RuSi (Pm-3m), Co on Ru's site, rich limits set by the pure elements or spontaneous vacancies, ignoring other compounds by r2SCAN meta-GGA (remark: not checked against measurements; a structure wasn't relaxed in its final electronic state) -> defect formation energy of dissolved Co, Ru-rich chemical potentials, bulk Co reference 0.10 eV, defect formation energy of dissolved Co, Si-rich chemical potentials, bulk Co reference -0.17 eV
porous organosilicate glass (SiCOH) with two methyl groups to three Si (modelled as Si27C18O45H54), one NO molecule, at one cell's lowest site, centred 3.07 Å from the nearest atom of the undisturbed glass, closest contact O to H 2.78 Å by r²SCAN on r²SCAN+rVV10 geometries (remark: not checked against measurements; the glass is a bond-switching model; the search can miss sites where the gas takes an electron or reacts) -> energy of solution from the gas phase (negative if energetically favourable) -0.10 eV
V₂N (divanadium nitride) (P-31m), point defect Be_V by RPBE on r²SCAN geometries (remark: not checked against measurements) -> dissolution energy of Be with elemental bulk Be and V as reference states 1.71 eV
interstitial La atom in amorphous hydrogenated silicon carbonitride, a-SiCN:H, containing 21 at.% H, charge +1, Fermi level at mid-gap, mean over cells' lowest sites by PBEsol on r²SCAN geometries (remark: not checked against measurements; the glass is a bond-switching model; the guest binds to a flaw of the glass in some cells; the glass settled further in some cells) -> heat of solution relative to bulk La -3.65 eV, solution energy (atomic La reference) -8.40 eV
an extra Ag atom in amorphous ZrSiO4, charge +1, Fermi level at mid-gap, mean over cells' lowest sites by r2SCAN meta-GGA (remark: not checked against measurements; a learned potential made the glass) -> heat of solution relative to bulk Ag 0.38 eV, solution energy (atomic Ag reference) -2.49 eV
MoP (P-6m2), Sn on P's site by PBEsol on r²SCAN geometries (remark: not checked against measurements) -> dissolution energy of Sn with elemental bulk Sn and P as reference states 3.20 eV
PtAl₂ (platinum dialuminide) (Fm-3m), point defect Ir_Al, rich limits set by the pure elements or spontaneous vacancies, ignoring other compounds by RPBE on r²SCAN geometries (remark: not checked against measurements) -> defect formation energy of dissolved Ir, Pt-rich chemical potentials, bulk Ir reference 0.29 eV, defect formation energy of dissolved Ir, Al-rich chemical potentials, bulk Ir reference 1.61 eV
RhSi (rhodium silicide) (Pnma), point defect Snᵢ by RPBE on r²SCAN geometries (remark: not checked against measurements; it pushes an atom of Si off its site) -> dissolution energy of Sn, referenced to bulk Sn 3.23 eV
MoSi₂ (molybdenum disilicide) (I4/mmm), V_Si–O complex, O next to 2 Si and 1 Mo, including the vacancy's formation, O taken from H2O with release of H2, removed Si referred to the pure element by PBEsol on rescaled r²SCAN geometries (remark: not checked against measurements; vacancy energies converge slowly with the cell's size in this crystal) -> solution energy without ZPE correction 4.16 eV, zero-point-corrected dissolution energy (zero-point term from r²SCAN) 3.93 eV
TiB₂ (titanium diboride) (P6/mmm), point defect Au_Ti, rich limits set by the pure elements or spontaneous vacancies, ignoring other compounds by optB86b-vdW on r²SCAN geometries (remark: not checked against measurements; may not be converged with the cell's size) -> defect formation energy of dissolved Au, Ti-rich chemical potentials, bulk Au reference 7.44 eV, defect formation energy of dissolved Au, B-rich chemical potentials, bulk Au reference 4.15 eV
Mo3Al (Pm-3n), C trapped at a vacancy of Mo, C next to 4 Mo and 2 Al, including the vacancy's formation, C taken from CH4 with release of H2, removed Mo referred to the pure element by RPBE on rescaled r²SCAN geometries (remark: not checked against measurements) -> solution energy without ZPE correction 5.30 eV, zero-point-corrected dissolution energy (zero-point term from r²SCAN) 4.72 eV
HfB₂ (hafnium diboride) (P6/mmm), point defect Coᵢ by PBEsol on r²SCAN geometries (remark: not checked against measurements; may not be converged with the cell's size; it pushes an atom of B off its site) -> dissolution energy of Co, referenced to bulk Co 6.64 eV
an extra Nb atom in amorphous W2C, relaxed from the largest voids, mean over sites by RPBE on r²SCAN geometries (remark: not checked against measurements; a learned potential made the glass; an estimate, as the glass settled further at some sites) -> heat of solution relative to bulk Nb 0.25 eV
Ni₃Al (trinickel aluminide) (Pm-3m), point defect Pᵢ, most stable site, P next to 6 Ni, P taken from PH3 with release of H2 by r²SCAN+rVV10 on rescaled r²SCAN geometries (remark: not checked against measurements; run without spin, though r2SCAN would give the crystal moments) -> solution energy without ZPE correction 0.33 eV, zero-point-corrected dissolution energy (zero-point term from r²SCAN) 0.18 eV
a-Sc₂O₃, one triplet O2 molecule, at one cell's lowest site, centred 2.32 Å from the nearest atom of the undisturbed glass, closest contact O to Sc 2.38 Å by r²SCAN on r²SCAN+rVV10 geometries (remark: not checked against measurements; a learned potential made the glass; the search can miss sites where the gas takes an electron or reacts; the gas is partly an ion, which semilocal DFT favours; some of the gas's spin passes to the glass) -> energy of solution from the gas phase (negative if energetically favourable) 0.90 eV
NiSi (nickel monosilicide) (Pnma), point defect Ca_Si, rich limits set by the pure elements or spontaneous vacancies, ignoring other compounds by PBEsol on r²SCAN geometries (remark: not checked against measurements) -> defect formation energy of dissolved Ca, Ni-rich chemical potentials, bulk Ca reference 0.74 eV, defect formation energy of dissolved Ca, Si-rich chemical potentials, bulk Ca reference 1.92 eV